First-principles data

Compound & Symmetry & Case & Functional & Lowest zone-centre optic mode frequency (negative when imaginary) [cm^-1] \\
\hline
W4Mo & Fmmm, No. 69 & +2.4% uniaxial strain along [010], other dimensions held & r2SCAN & 80.57 \\
BeMn4Se2Te3 & Cm, No. 8 & on the lattice of BeCd4Se2Te3 & SevenNet-l3i5 (machine-learned potential) & 42.29 \\